DFT results

Within r2SCAN-D4//PBE0-D3(BJ), the gas-phase reaction Zr(NHMe)4 → ZrH(NHMe)3 + HN=CH2 (remark: not checked against measurements) is found to have an enthalpy change of the reaction at 298 K of 207.1 kJ/mol.
the oxo-transfer reaction RhCl(CO) + N2O → RhOCl(CO) + N2 in the gas phase was studied in PBE0-D3(BJ)//ωB97X-D3(BJ) (remark: the same calculation in ωB97M-V missed its lab check on transition metals' reaction enthalpies), where its ΔH of reaction at 298 K equals -100.3 kJ/mol.
the gas-phase reaction Mo(OMe)5 → MoH(OMe)4 + HCHO was studied in r2SCAN-D4//PBE0-D3(BJ) (remark: not checked against measurements), where its enthalpy change of the reaction at 298 K equals 209.0 kJ/mol.
Within PBE0-D3(BJ), the gas-phase reaction TeH(OMe) → TeH2 + HCHO (remark: not checked against measurements) is found to have an enthalpy change of the reaction at 298 K of 30.3 kJ/mol and a reaction entropy at 298 K and 1 bar of 137 J/(mol K).
the gas-phase reaction Rh(MeCp)(chd) → Rh(cyclo[CH2CHCHCHCHCH]) + cyclo[C(CH3)CHCH2CHCH] (chd: 1,3-cyclohexadiene) was studied in rev-vdW-DF2//PBE0-D3(BJ) (remark: not checked against measurements; a ground state's spin is unsure), where its molar reaction enthalpy at 298 K equals 338.9 kJ/mol.
the gas-phase reaction Bi(NHMe)3 → BiH(NHMe)2 + HN=CH2 was studied in PBE0-D3(BJ) (remark: not checked against measurements), where its enthalpy change of the reaction at 298 K equals 115.5 kJ/mol and its reaction entropy at 298 K and 1 bar equals 163 J/(mol K).
the gas-phase reaction InMe2(NHiPr) → InMe2(NH2) + propene was studied in ωB97M(2)//PBE0-D3(BJ) (remark: not checked against measurements), where its enthalpy change of the reaction at 298 K equals 67.1 kJ/mol.
the gas-phase reaction Al(CH3)2Br → Al(CH3)Br + CH3 was studied in optB88-vdW//PBE0-D3(BJ) (remark: not checked against measurements), where its molar reaction enthalpy at 298 K equals 321.8 kJ/mol.